A Br atom occupying a Sb lattice site (Br(Sb)) in tetragonal GaAlSb2 in P-4m2 (chemically ordered alloy) was studied in r2SCAN+rVV10 with HSE06 band edges (remark: spin-orbit coupling matters here, and is left out; a charge may not be stable), where its double donor level (+/2+) above Ev equals 0.78 eV, its double donor level (+/2+) below Ec equals 0.31 eV, its donor level (0/+) above Ev equals 0.84 eV and its donor level (0/+) below Ec equals 0.25 eV.
A Bi atom occupying a Si lattice site (Bi(Si)) in sinoite (Si2N2O) (net magnetization 0 μB (q = -1), 1 μB (q = -2)) was studied in DD-r2SCAN (remark: it has rearranged away from the named sites; one charge is never the lowest (negative U); such values missed their lab check), where its luminescence band width at 0 K for capture of a hole by the defect with charge -2 equals 0.49 eV.
Within PBEsol + Landauer transport, Mg at the Σ3 (111)[1-10] symmetric tilt grain boundary (coherent twin) in fcc Al (substituting for Al, 2.89 solute atoms per nm²) (remark: the same calculation in r2SCAN missed its lab check on pure metals' clean boundaries; the solute hardly binds there; the solute's site lies off the boundary plane; may not be converged) is found to have an additional specific resistance due to the solute of 0.018 fΩ m², a specific resistance of 0.149 fΩ m², an electron reflection coefficient R (mean) of 18.0 % and an areal Landauer conductance of 1.207 ×10¹⁵ S/m².
Within PBEsol on rescaled r2SCAN geometries, a freestanding 0.84-nm-thick (100)-oriented thin film of orthorhombic PdSi in Pnma (12-atomic-layer slab, both surfaces Si-terminated, unrelaxed spacing of 0.97 Å to the subsurface Pd layer, T = 300 K, transport along [010]) (remark: not checked against measurements) is found to have a ballistic-limit G/W of 5.01 G₀/nm, a ballistic conductance normalised to cross-sectional area of 0.466 ×10¹⁵ S/m², a ballistic G/A as a fraction of the bulk value of 0.934 and a fraction of bulk conductivity at the same constant scattering time of 0.746.